First-principles data

At the r2SCAN+rVV10 level, the 6-cation-layer free-standing (001) slab of C2/m θ-Al₂O₃ (indexed on a 11.8 × 2.9 × 5.6 Å cell, 2×1 supercell, 2 O per face replaced by NH, per 34 Å² cell) (remark: not checked against measurements; sensitive to the arrangement of H) shows a change in ionisation energy from the bare film (from the bulk band edge, mean of both faces) of -3.25 eV.
At the DD-r2SCAN level, a complex of Nb replacing Hf and Al replacing Hf in monoclinic HfO₂ (space group P2₁/c) (ground-state configuration in each charge state) (remark: not checked against measurements) shows a relaxation volume (charge -1, Fermi level at the valence band top) of -4.3 Å³ and a relaxation volume (charge -1, Fermi level at the conduction band bottom) of -5.5 Å³.
According to hybrid DFT (HSE06), Ge on Si's site near the interface of HfO2/SiO2 on Si(001) (1.2 Å into the amorphous SiO2 from interface 2, the first interface of SiO2 with HfO2, at a site bonded to 4 O) (remark: one site in one model; shallow levels aren't counted; includes a wider rearrangement of the stack) has a stable charge with the Fermi level at the VBM of Si of 0.00 e and a stable charge with the Fermi level at the CBM of Si of -2 e.
At the DFT (PBEsol) level, a kink in the step along [011] on the (100) surface of Ir (space group Fm-3m) (unreconstructed, from the vicinal (29 -5 3) surface with kinks 10.8 Å apart and terraces 9.8 Å wide, mean over the Ir atoms with 10 neighbours within 3.25 Å) shows an outward displacement from the bulk site (normal to the vicinal surface) of 0.05 Å, a mean change in its bond lengths from the bulk of -0.5 % and a centre of its occupied d states (relative to the Fermi level) of -3.39 eV.
At the r2SCAN with semicore states level, an O atom (bonded to 3 Ga at 1.80 to 1.95 Å) in amorphous form of Ga₂O₃ (defect-free quenched configuration #7) (remark: such values missed their lab check; a learned potential made the glass; the sign means little, as η is near 1) shows a quadrupole coupling C_Q of ¹⁷O of 4.81 MHz.
According to r2SCAN on r2SCAN+rVV10 geometries, an N atom (in C4H12N2Sn; bonded to 2 C and Sn, and to Al of the surface) of reacted Sn(NMe2)4 (split into C4H12N2Sn (on Al and N), C2H6N (on Al and N) and C2H6N (on Al)) on bare, unpassivated (101̄0) AlN (surface concentration Γ = 0.59 nm⁻²) (remark: other products may be lower) has a Bader charge of N (ground state) of -1.39 e, a Bader charge of N (with the core hole, counting its charge) of -1.28 e and an adsorbate's gain of Bader electrons with the core hole (which overstates the charge transfer) of 0.19.
At the rev-vdW-DF2 level, SiIOCH₃/HfSi(210) (Si termination, lattice parameters b < c < a) shows a net Bader charge on the adsorbate of -0.64 e, a work function change on adsorption (one adsorbate per 1.07 nm²) of -0.37 eV and a highest harmonic wavenumber of the adsorbate of 3032 cm-1.
According to DFT (PBEsol), Ni₅₄Al₃₆O₁₀ with an amorphous structure (formed by rapid cooling of the melt) (remark: its elements have begun to separate, so it may depend on the cell's size; a learned potential made the glass) has a density of 6.12 g/cm³.
At the DFT (r2SCAN) level, the F–vacancy complex in V (space group Im3̄m) (F at a site neighboring 5 V) (remark: not checked against measurements; run without spin, though r2SCAN would give the crystal moments) shows a binding energy of interstitial F to the vacancy (positive if they attract, without zero-point energy) of 1.28 eV and a binding energy of interstitial F to the vacancy (positive if they attract, with zero-point energy) of 1.29 eV.
According to r2SCAN with a full core hole, an O atom (neighbours Ga at 1.86 Å (which has 4 O), Zn at 2.02 Å (4 O), Zn at 2.11 Å (4 O), Zn at 2.14 Å (4 O)) in non-crystalline Ga-Zn oxide of metal composition Ga:Zn = 1:5 (quenched sample no. 6, free of defects, convolved with a 1 eV broadening function, energies calibrated on the observed peak of ZnO) (remark: not checked against measurements; a learned potential made the glass) has a peak cross-section of the O K-edge absorption (1st of 2 peaks) of 1.38 Mb and a peak cross-section of the O K-edge absorption (2nd of 2 peaks) of 0.41 Mb.
At the HISS level, Cd on Ga's site next to a vacancy of Ga in wurtzite GaN (space group P63mc) (net spin 3 μB at charge -1 and 2 μB at charge -2) (remark: the spin is unsure; the pair isn't bound at some charges; such values missed their lab check) shows a vertical emission energy if radiative (electron capture at charge -1) of 1.19 eV, a vertical photoionization energy (electron release from charge -2) of 2.60 eV, a vertical emission energy if radiative (hole capture at charge -2) of 1.46 eV and a vertical photoionization energy (hole release from charge -1) of 2.87 eV.
According to r2SCAN molecular dynamics, the recoil ejection of F from the surface of initially clean Mo(100) surface with F at a coverage of 10.1 × 10¹⁴ cm⁻² (5.968 eV primary knock-on atom F in the topmost position, 2 F–Mo bonds to the slab, directed along the normal toward vacuum, 0.79 nm² cell, 0 K, one simulation) has a kinetic energy of the F along the normal (at 7.12 fs) of 4.96 eV, a kinetic energy of the F along the normal (at 15.32 fs) of 3.41 eV, a kinetic energy of the F along the normal (at 23.57 fs) of 2.34 eV, a kinetic energy of the F along the normal (at 35.72 fs) of 1.56 eV, a kinetic energy of the F along the normal (at 50.2 fs) of 1.17 eV and a kinetic energy of the F along the normal (at 63.61 fs) of 1.03 eV.
According to rev-vdW-DF2, an ordered monolayer of the amine C12H27N (R-NH2 → RNH2*, R = dodecyl) on bare θ-TaN(0001), ending in Ta (3.84 molecules per nm², 2 per cell) (remark: not checked against measurements) has a work function of the uncoated surface of 5.30 eV.
At the harmonic transition-state theory on r2SCAN+rVV10//rev-vdW-DF2 level, the reaction Ru(acac)2(CO)₂* → Ru(acac)2(CO)* + CO* on Ru(0001) predosed with 12.6 Si per nm² (1.59 nm² cell, acac: acetylacetonate) (remark: the same calculation in rev-vdW-DF2 missed its lab check on clean surfaces' barriers; the layer has a lower arrangement that the search missed; the search may have missed a lower arrangement of the layer; DFT didn't follow the whole path; may be too fast, as any rise to the separated fragments isn't counted) shows a log10 of the reaction probability per collision from the gas (300 °C) of -5.3.
According to ωB97M-V/SMD//B3LYP-D4, the third intermediate in the aqueous cleavage of the Si-N bond of Si(NH2)2(OH)-NH2 (a cluster model of silicon nitride) by HF with H3PO4 (3 further explicit waters, etchant at 1 mol/L, its parts already together, associative path; at this point: adduct) has a Si-N Wiberg bond order (bond to the leaving group) of 0.48, an intrinsic atomic orbital charge on the central Si of 1.85 e, an intrinsic atomic orbital charge on the leaving N of -0.77 e and a Si-F Wiberg bond order (new bond) of 0.58.
According to DFT (r2SCAN), Zr replacing Os in OsAl intermetallic (space group Pm3̄m) (element-rich limits at μi = μi(pure element) or where a vacancy formation energy reaches zero, other compounds neglected) (remark: not checked against measurements) has a solution energy (Os-rich, Zr from bulk Zr) of 0.22 eV and a solution energy (Al-rich, Zr from bulk Zr) of -0.66 eV.